* RuO2 (ruthenium dioxide) (P42/mnm, no. 136), +1% uniaxial deformation along [001], cell otherwise fixed: PW91 density of states within about 0.2 eV of the Fermi level 0.582 states/eV per atom, energy relative to the unstrained cell 1.561 meV/atom, uniaxial stress, positive in tension 5.212 GPa
* ZnCdO2 (P4/mmm, no. 123): revTPSS (remark: doubtful) density of states within about 0.2 eV of the Fermi level 0.047 states/eV per atom
* KYGa2Sb2 (Pmm2), at 4.5 GPa: PBE density of states within about 0.2 eV of the Fermi level 0.335 states/eV per atom
* SrZrRu2Si2 (P4mm): PBE density of states within about 0.2 eV of the Fermi level 0.793 states/eV per atom
* Sb2Ga2PAs3 (Cm, no. 8): PBEsol (remark: doubtful) density of states within about 0.2 eV of the Fermi level 0.105 states/eV per atom
* alpha-nickel(II) sulfide: LDA density of states within about 0.2 eV of the Fermi level 0.599 states/eV per atom
* HgGaTe2 (P-6m2): PBE+D3 density of states within about 0.2 eV of the Fermi level 0.203 states/eV per atom
* SnCuAg2 (P3m1, no. 156), external pressure of 7.5 GPa: LDA density of states within about 0.2 eV of the Fermi level 0.331 states/eV per atom